| crystal | symmetry | method | largest on-site spin moment [μB] |
|---|---|---|---|
| CoSr$_3$C$_7$ | Cmcm | PBE | 1.190 |